Computed values

Crystal  System  Theory  Remark  Result
bare ruthenium(10-10)  reaction [C6H5N]H* + Hf(NMe2)4 → [C6H5N]Hf(NMe2)3* + HNMe2 (Hf(NMe2)4 = tetrakis(dimethylamido)hafnium) at a full inhibitor layer of aniline (bound by aniline → C6H6N* + ½ H2; 3.3 per nm²), 0.92 nm² cell, gas at 10 Pa  transition-state theory on rev-vdW-DF2//r2SCAN+rVV10  not checked against measurements; its electronic state is in doubt; r2SCAN+rVV10's magnetism here may be an artefact; with estimated vibrations  lg(k_rev/s⁻¹), T = 250 °C 7.7; log10 of the reactive uptake coefficient at 250 °C -17.1
bare W(110)  reaction C2H3O2* → C2H3O* + O* at a full inhibitor layer of acetic acid (bound by AcOH → C2H3O2* + ½ H2; 7.4 per nm²), 1.48 nm² cell  transition-state theory on optB88-vdW//r2SCAN+rVV10  r2SCAN+rVV10 missed its lab check on layers' densities and losses; the products may lie far above their lowest places; with estimated vibrations  lg(k_rev/s⁻¹), T = 250 °C 11.0
bare copper(100)  reaction [C6H6N]* + MoCl5 → Cl* + [C6H6N]MoCl4* at a full inhibitor layer of aniline (bound by aniline → C6H6N* + ½ H2; 3.9 per nm²), 1.01 nm² cell, gas at 10 Pa  transition-state theory on rev-vdW-DF2//r2SCAN+rVV10  not checked against measurements; from a constrained structure, not a true saddle; the top may be a constrained point on the way into the layer; with estimated vibrations  lg(k_rev/s⁻¹), T = 400 °C -3.9; log10 of the reactive uptake coefficient at 400 °C -11.5
bare Mo(110)  reaction MoF6 → MoF5* + F* at a full inhibitor layer of 3-hexyne (bound by hexyne → C6H9* + ½ H2; 3.3 per nm²), 1.54 nm² cell, gas at 10 Pa  transition-state theory on r2SCAN+rVV10  not checked against measurements; from a constrained structure, not a true saddle; the rate leaves out the wait in a deeper state, so may be far too fast; the top may be a constrained point on the way into the layer; with estimated vibrations  lg(k_rev/s⁻¹), T = 400 °C 0.1
pristine TiN(100)  reaction SiC3H9* + Cl* → SiC2H6Cl* + CH3* at a full inhibitor layer of chlorotrimethylsilane (bound by SiMe3Cl → SiC3H9* + Cl*; 2.2 per nm²), 1.78 nm² cell  transition-state theory on rev-vdW-DF2//r2SCAN+rVV10  r2SCAN+rVV10 missed its lab check on layers' densities and losses; the products may lie far above their lowest places; with estimated vibrations  lg(k_rev/s⁻¹), T = 250 °C 8.7
clean amorphous HfO2  reaction Ru(tmm)(CO)3 → Ru(tmm)(CO)2* + CO (Ru(tmm)(CO)3 = tricarbonyl(trimethylenemethane)ruthenium), 1.19 nm² cell, gas at 10 Pa  transition-state theory on rev-vdW-DF2//r2SCAN+rVV10  this method missed its lab check on sticking probabilities; one patch of a glass that a learned potential made  lg(k_rev/s⁻¹), T = 250 °C 6.5; log10 of the reactive uptake coefficient at 250 °C -9.8